Computed values

Compound & Symmetry & Case & Functional & Remark & Result \\
\hline
rutile (TiO$_2$) & - & Al substitutional on Ti (Al$_{\mathrm{Ti}}$), charge +1, spin 1, about Cs symmetry, nucleus: O with 1 Al at 1.95 Å and 2 Ti at 2.15 Å, with the most spin, mean of 2 alike & DD-PBE0 on HSE06 geometries & - & isotropic ¹⁷O hyperfine coupling a -20.3 MHz; axial ¹⁷O hyperfine coupling b (A∥ = a + 2b) -60.9 MHz; quadrupole coupling eQVzz/h of ¹⁷O -12.9 MHz; net spin on the atom (in its Voronoi cell) 0.813 electrons \\
low quartz (SiO$_2$) & - & F–Ge defect pair (F$_{\mathrm{O}}$–Ge$_{\mathrm{Si}}$), charge 0, spin 1/2, about C1 symmetry, nucleus: O with 1 Si at 1.62 Å and 1 Ge at 1.76 Å, 1.76 Å from the atom with the most spin, mean of 2 alike & DD-PBE0 on HSE06 geometries & - & isotropic ¹⁷O hyperfine coupling a -53.1 MHz; axial ¹⁷O hyperfine coupling b (A∥ = a + 2b) -18.8 MHz; quadrupole coupling eQVzz/h of ¹⁷O -5.64 MHz; net spin on the atom (in its Voronoi cell) 0.104 electrons \\
HfSiO4 & I41/amd & vacancy of Hf, charge +2, spin 1, about C2 symmetry, nucleus: O with 1 Si at 1.63 Å and 2 Hf at 2.12 to 2.33 Å, 2.65 Å from the atom with the most spin, mean of 2 alike & HSE06 hybrid DFT & the state is in doubt & isotropic ¹⁷O hyperfine coupling a -4.60 MHz; axial ¹⁷O hyperfine coupling b (A∥ = a + 2b) -4.09 MHz; quadrupole coupling eQVzz/h of ¹⁷O 2.86 MHz; field-gradient asymmetry η 0.85; net spin on the atom (in its Voronoi cell) 0.045 electrons; net s spin on the atom (in its PAW sphere) 0.001 electrons \\
monoclinic HfO$_2$ & - & Ta substitutional on Hf (Ta$_{\mathrm{Hf}}$), charge -1, spin 1, about C1 symmetry, nucleus: O with 3 Hf at 2.12 to 2.24 Å and 1 Ta at 2.21 Å, 2.21 Å from the atom with the most spin & HSE06 hybrid DFT & - & isotropic ¹⁷O hyperfine coupling a 0.95 MHz; axial ¹⁷O hyperfine coupling b (A∥ = a + 2b) -2.65 MHz; quadrupole coupling eQVzz/h of ¹⁷O -0.98 MHz; field-gradient asymmetry η 0.56; net spin on the atom (in its Voronoi cell) 0.072 electrons; net p spin on the atom (in its PAW sphere) 0.010 electrons \\
tetragonal GeO$_2$ & - & missing Ge atom (V$_{\mathrm{Ge}}$), charge -3, spin 1/2, about C1 symmetry, nucleus: O with 2 Ge at 1.77 to 1.78 Å, 2.79 Å from the atom with the most spin & DD-PBE0 on HSE06 geometries & - & isotropic ¹⁷O hyperfine coupling a -7.84 MHz; axial ¹⁷O hyperfine coupling b (A∥ = a + 2b) -3.42 MHz; net spin on the atom (in its Voronoi cell) 0.018 electrons \\
ordered Hf$_{0.5}$Zr$_{0.5}$O$_2$ & Pc & C substitutional on O (C$_{\mathrm{O}}$), polar orthorhombic phase, Hf and Zr in alternate (001) planes, charge +1, spin 1/2, on the O site with 2 Hf and 2 Zr at a mean 2.19 Å, about C1 symmetry, nucleus: O with 2 Hf at 2.13 to 2.23 Å and 2 Zr at 2.15 to 2.24 Å, 2.79 Å from the atom with the most spin & PBEsol on HSE06 geometries & this charge is never the stable one & isotropic ¹⁷O hyperfine coupling a -6.92 MHz; axial ¹⁷O hyperfine coupling b (A∥ = a + 2b) -3.01 MHz; quadrupole coupling eQVzz/h of ¹⁷O -1.10 MHz; net spin on the atom (in its Voronoi cell) 0.021 electrons \\
α-Al2O3 & R-3c & C on Al's site, charge +2, spin 1/2, about C1 symmetry, nucleus: O with 3 Al at 1.86 to 2.02 Å, with the most spin & PBEsol on HSE06 geometries & - & isotropic ¹⁷O hyperfine coupling a -24.0 MHz; axial ¹⁷O hyperfine coupling b (A∥ = a + 2b) -83.0 MHz; quadrupole coupling eQVzz/h of ¹⁷O -7.50 MHz; net spin on the atom (in its Voronoi cell) 0.539 electrons \\
wurtzite ZnO & - & Ag substitutional on Zn (Ag$_{\mathrm{Zn}}$), charge +1, spin 1, about Cs symmetry, nucleus: O with 3 Zn at 1.95 to 2.00 Å and 1 Ag at 2.09 Å, 2.09 Å from the atom with the most spin, mean of 2 alike & HSE06 hybrid DFT & - & isotropic ¹⁷O hyperfine coupling a -11.9 MHz; axial ¹⁷O hyperfine coupling b (A∥ = a + 2b) -13.3 MHz; quadrupole coupling eQVzz/h of ¹⁷O -2.56 MHz; field-gradient asymmetry η 0.17; net spin on the atom (in its Voronoi cell) 0.195 electrons; net s spin on the atom (in its PAW sphere) 0.004 electrons \\